crystal	symmetry	system	method	remark	result
Hf2CuGe (hafnium copper germanide)	-	slab model of the (010) surface, roughly 8 angstroms thick, using the ordered phase's crystallographic axes, outermost copper atoms replaced by nickel	PBEsol	-	nearest-neighbor distance averaged over all atoms 2.495 Å; z_max − z_min of the atomic positions 6.009 Å; substituent–host NN distance in the slab 2.431 Å
Ba2IrCu	R3m	Au substituting for Cu, 1 in 7	MVS	-	density of states within about 0.4 eV of the Fermi energy 0.650 states/eV per atom
intermetallic Co7Ni	Immm, orthorhombic	-	r2SCAN	-	net spin moment 1.71 μ_B/atom
intermetallic Nb6NiAu	Pm-3, cubic	Co replacing Ni (CoNi), sublattice concentration 1/4	HSE06	-	substitution energy E_sub 0.63 eV
ordered Ta0.75Nb0.25W	Pmmm, orthorhombic	-	HSE06	-	density of states within about 0.4 eV of the Fermi energy 0.646 states/eV per atom
HfPtGe	P-62m	-	PBEsol	-	density of states within about 0.4 eV of the Fermi energy 0.406 states/eV per atom
RuCo3CuAl3	P4mm	neutral Ru-on-Al antisite (next to 8 Al, 4 Co, 1 Cu and 1 Ru), 32-atom cell, from the pure elements	MACE-MPA-0 (machine-learned potential)	-	formation enthalpy 0.68 eV
Zn2HgSe3	P1	-	rev-vdW-DF2	-	ΔHf -0.39 eV atom⁻¹
Mo2Ga2C	P63/mmc	Zn substituting for Mo, 1 in 16	WC	doubtful: it includes the strain energy of another functional's geometry	substitution energy E_sub 1.46 eV
Ba4IrO6 (barium iridium oxide)	R-3c, rhombohedral	Sb replacing Ir (SbIr), sublattice concentration 1/4	PET-OMat-S (machine-learned potential)	-	substitution energy E_sub -2.67 eV
Bi4 Sb2 Se4 Te5	Cm, monoclinic	isolated sheet, layer count 1	r2SCAN+D3(BJ)	-	ΔHf -0.21 eV atom⁻¹
trimanganese silicide	Fm-3m, cubic	-	WC	doubtful	net spin moment 0.27 μ_B/atom
intermetallic AgInSn3	C2/m, monoclinic	(001) facet, 11.6 Å thick	PBEsol	-	density of states within about 0.2 eV of the Fermi energy 0.404 states/eV per atom
intermetallic FePd2Au	P4/mmm, tetragonal	(110) facet, 7.8 Å thick	HSE06	-	E_vac − EF 4.75 eV
intermetallic TaW7	P-4m2, tetragonal	neutral interstitial H (H(i)), 32-atom host supercell	r2SCAN+SOC	-	density of states within about 0.4 eV of the Fermi energy 0.399 states/eV per atom
YAM	P2_1/c, monoclinic	-	HSE06	-	computed maximum gap around the Fermi energy 6.046 eV; computed electronic gap between occupied and empty levels 6.046 eV
intermetallic Rh2NiZn3	P-3m1, trigonal	Ga replacing Zn (GaZn) (next to 1 Ni, 7 Rh and 6 Zn), sublattice concentration 1/18	HISS	-	density of states within about 0.4 eV of the Fermi energy 0.234 states/eV per atom
intermetallic SrAuZn2Sn	I4mm, tetragonal	neutral Au vacancy (VAu), 25-atom host supercell	r2SCAN	-	average outward displacement of the defect's nearest neighbors -0.539 Å; greatest distance moved by any host atom 2.277 Å
lead hafnate	R-3, rhombohedral	(11-20) facet, 8.5 Å thick	vdW-DF2	-	ionization potential (IP) 6.44 eV
YAgSi (yttrium silver silicide)	Pnma, orthorhombic	(100) facet, 14.1 Å thick	WC	doubtful: it includes the strain energy of another functional's geometry	surface energy γ 1.60 J/m2
ordered TaW0.5Mo0.5	Fm-3m, cubic	vanadium replacing Mo, sublattice concentration 1/8	r2SCAN	-	a 6.436 Å; avg. dopant–NN distance (8 neighbors) 2.790 Å; relative change in volume per atom -0.281 %
intermetallic SrMgGa4	P6/mmm, hexagonal	(11-20) facet, 9.1 Å thick	mBEEF	-	computed energy band gap 0.00 eV
intermetallic Th2Pd2In	P4/mbm, tetragonal	(100) facet, 11.7 Å thick	r2SCAN+D3(BJ)-ATM+SOC	-	computed energy band gap 0.00 eV
tetragonal rutile tin dioxide	-	Rh replacing Sn (RhSn), sublattice concentration 1/16	PET-OMat-S (machine-learned potential)	-	substitution energy E_sub 3.25 eV